First-principles data

Hf2ON2 [P1] | r2SCAN meta-GGA | electron effective mass at 12° from [11−1]: 0.64 m0 | electron effective mass at 20° from [011]: 0.71 m0 | electron effective mass at 6° from [101]: 0.75 m0
hexagonal Hf$_3$NiPd$_2$Al$_3$ [P-62m] | r2SCAN meta-GGA | mean atomic volume: 16.7 Å^3/atom
monoclinic CsLiZrSe$_3$ [P2$_1$/m] | r2SCAN+rVV10 shifted to the HSE06 gap | refractive index n at 18° from [100] (λ = 589 nm): 2.56 | n(589 nm) at 41° from c: 2.85 | n (E ∥ b, λ = 589 nm): 3.50
K3Te2S [P-62m] | r2SCAN+rVV10 | K 3p orbital occupancy per atom: 6.0 | occupied K 3p band center relative to the valence band maximum: -13.97 eV | Te 5s orbital occupancy per atom: 1.8 | occupied Te 5s band center relative to the valence band maximum: -10.29 eV | Te 5p orbital occupancy per atom: 4.8 | occupied Te 5p band center relative to the valence band maximum: -1.67 eV